DFT results

Within r2SCAN + SOC, scheelite-type potassium perrhenate is found to have a VB spin splitting of 0.00 meV, a valence-band spin-splitting constant of 0.00 eV Å, a spin-orbit-induced spin splitting in the conduction band of 0.00 meV and a k-linear conduction-band spin-splitting coefficient of 0.00 eV Å.